Computed values

Q: What does DFT-r2SCAN give for fluorine in an interstitial position in IGZO (space group #10) (Ga and Zn ordered in rows, charge -1, Cs symmetry, atom: the defect's F, with 1 Ga, 2 Zn and 6 O as neighbours)?
A: The highest single-atom vibrational wavenumber with all other atoms frozen is 468 1/cm, the second-highest vibrational wavenumber from the single-atom partial Hessian (all other atoms frozen) is 467 1/cm and the Einstein-oscillator wavenumber ν̃_E for one atom vibrating along its axis of smallest force constant in an otherwise rigid lattice is 288 1/cm.

Task: estimate the optB88-vdW//rev-vdW-DF2 result for the reaction Ti(CH3CH(CH3)O)3(CH3C(CH3)O)* → Ti(CH3CH(CH3)O)3* + CH3C(CH3)O* on Si-terminated C54-TiSi2(111) (remark: the same calculation in rev-vdW-DF2 missed its lab check).
Answer: activation energy (Ea) relative to the adsorbed reactant state 0.76 eV

Q: What does RPBE//rev-vdW-DF2 give for the reaction SiH3N(CH3)2* → N(CH3)2* + SiH3* on Si-terminated tetragonal MoSi2(112) precovered with 12.1 O per nm² (1.24 nm² cell) (remark: the layer has a lower arrangement that the search missed; the surface itself rearranges; may include a further rebuilding of the surface; any barrier to entering the layer is left out)?
A: The energy of the activated complex relative to the reactant in the gas phase is 1.23 eV.

Q: What does rev-vdW-DF2//r²SCAN+rVV10 give for the reaction [C4H7O]* + Mo(NtBu)2(NMe2)2 → NMe2* + [C4H7O]Mo(NtBu)2(NMe2)* (Mo(NtBu)2(NMe2)2 = bis(tert-butylimido)bis(dimethylamido)molybdenum) at a full inhibitor layer of butanal (bound by butanal → C4H7O* + ½ H2; 5.6 per nm²), less one molecule per cell, on clean TiN(100) (1.78 nm² cell) (remark: not checked against measurements; an unconfirmed saddle)?
A: The ΔE‡ relative to the separated reactants is 1.87 eV and the reaction barrier from the adsorbed state is 2.53 eV.

Task: estimate the PBE0-D3(BJ)//ωB97X-D3(BJ) result for the electron-attachment-induced fragmentation of vapor-phase ZrHF2 into ZrHF⁻ and neutral F (remark: not checked against measurements).
Answer: minimum energy thermochemically required for the reaction at 0 K 6.02 eV

Q: What does DFT (LDA) give for polar Pca2₁ ZrO2 with cation-site fractions of 3.12% Ca and 6.25% Ta (stress-free, one quasi-random Zr29Ta2CaO64 cell, uniform polarization reversal with oxygen crossing the cation planes, through Pbcm) (remark: not checked against measurements)?
A: The ferroelectric switching energy barrier is 130.7 meV per formula unit, the energy of the switched state referenced to the as-built state, dopants staying on the same sites is 0.4 meV per formula unit and the spontaneous polarisation along c, taken as half the switched charge is 66.1 μC cm⁻².

Task: estimate the DD-RSH-CAM result for an arsenic-on-silicon substitution in zircon (ZrSiO4) (remark: this method missed its lab check).
Answer: (+/−) defect level above the top of the valence band 5.59 eV and (+/−) defect level below the bottom of the conduction band 2.39 eV

Q: What does harmonic transition-state theory on optB88-vdW//rev-vdW-DF2 give for the reaction MoO2F2* → MoOF2* + O* on Mo(110) (remark: the same calculation in rev-vdW-DF2 missed its lab check on barriers; it probably has a faster way to split)?
A: The log₁₀ of the forward rate constant kf (s⁻¹) at 200 °C is 10.9, the log₁₀ of the forward rate constant kf (s⁻¹) at 300 °C is 11.2, the log₁₀ of the forward rate constant kf (s⁻¹) at 400 °C is 11.4, the common logarithm of the rate constant of the back reaction in s⁻¹ per site, at 300 °C and unit coverages is 7.4 and the reactive sticking coefficient at 300 °C (log10) is 0.0.

Task: estimate the rev-vdW-DF2 result for the reaction CH3NH* → CH3N* + H* on Al-terminated γ-TiAl(110).
Answer: TS N···H distance (bond cleavage) 1.33 angstrom, ν‡ (magnitude of the imaginary frequency, fixed slab) 1201 1/cm, net Bader charge of the adsorbate at the transition state -1.45 e and ZPVE correction to the forward barrier height -0.19 eV

Q: What does transition-state theory on r²SCAN+rVV10 give for the reaction [C3H6Cl2Si]H* + RuO4 → [C3H6Cl2Si]ORuO2(OH)* at a full inhibitor layer of trichloro(propyl)silane (bound by Si(nPr)Cl3 + H* → SiC3H7Cl2* + HCl; 2.6 per nm²) on a-Si3N4 slab terminated by NH2 (4.3 nm⁻²) and NH (4.3 nm⁻²) (1.16 nm² cell, gas at 10 Pa) (remark: not checked against measurements; its edge-sharing tetrahedra may be unusually reactive; one patch of a glass that a learned potential made; the slab has a lower form; with estimated vibrations)?
A: The log10 of the site-normalised net rate (s⁻¹) at 150 °C, parallel reactions not considered is -7.2, the log10 of the site-normalised net rate (s⁻¹) at 250 °C, parallel reactions not considered is -5.7 and the log10 of the site-normalised net rate (s⁻¹) at 350 °C, parallel reactions not considered is -5.0.

Task: estimate the DFT-r2SCAN result for the fcc Cu Σ17(410)[001] STGB with a solute In atom (substituting for Cu 1.1 Å from the boundary plane, one solute atom per 0.79 nm²) (remark: this method missed its lab check).
Answer: solute segregation energy, referenced to a substitutional site in bulk Cu (negative values favour segregation) -0.30 eV

Task: estimate the PW6B95-D3(BJ)//ωB97X-D3(BJ) result for the protolytic elimination of HCl from PtCl2(CO)2 + N2H4 to form Pt(NH2NH)Cl(CO)2 in the gas phase (remark: the same calculation in ωB97M-V missed its lab check on transition metals' reaction enthalpies).
Answer: reaction enthalpy ΔHr (298 K) 56.5 kJ mol⁻¹

Task: estimate the DFT-r2SCAN result for the complex formed by nitrogen in an interstitial position and oxygen in an interstitial position in diamond cubic silicon (charge -1, Cs symmetry, local vibrational mode: the 4th highest of 5).
Answer: fraction of the mode's kinetic energy on a Si atom 1.64 Å from the defect's O atom 0.40, fraction of the mode's kinetic energy on a Si atom 1.65 Å from the defect's O atom 0.38, mode kinetic energy fraction on the defect O 0.17 and fraction of the mode's kinetic energy on a Si atom 1.74 Å from the defect's N atom 0.02

Q: What does DFT-PBEsol give for perovskite-type CaTiO3 in which magnesium replaces 1 of the titanium atoms and lanthanum replaces 2 of the calcium atoms in 8 formula units (lowest arrangement found, stress-free, space group P1, pseudocubic axes a ≤ b ≤ c) (remark: not checked against measurements; the perovskite cell's tilts and polarity may come from its cation order; functionals disagree on how polar it is; includes local shifts around the defects)?
A: The average polar displacement of Ti along a is 0.006 angstrom, the average polar displacement of Ti along b is 0.008 angstrom and the average polar displacement of Ti along c is 0.058 angstrom.

Q: What does transition-state theory on ωB97M-V//r²SCAN+rVV10 give for the etch step CF3I(g) → CF3 (on 1 Hf and 1 O) + I (on 1 Hf) (CF3I breaking its C-I bond) on bare amorphous HfO2 surface (1.19 nm² cell) (remark: not checked against measurements; one patch of a glass that a learned potential made)?
A: The log10 of the reaction rate per free site (s⁻¹) from the gas at 1 Torr and 250 °C is -10.9, the log10 of the reaction rate per free site (s⁻¹) from the gas at 1 Torr and 600 °C is -5.9, the base-10 logarithm of the forward rate constant in s⁻¹ at 25 °C, with the adsorbed state as the initial state is -23.1, the base-10 logarithm of the forward rate constant in s⁻¹ at 250 °C, with the adsorbed state as the initial state is -7.9 and the base-10 logarithm of the forward rate constant in s⁻¹ at 600 °C, with the adsorbed state as the initial state is 0.3.

Q: What does DFT-PBEsol give for Al-site Cl at the Σ11 (113) symmetric grain boundary ([1-10] tilt axis) of L12-type Al3Sc (one solute atom per 1.11 nm²) (remark: not checked against measurements)?
A: The Rice-Wang change in work of separation per solute atom, solute at its most stable site on either fracture surface (negative if embrittling) is -2.17 eV.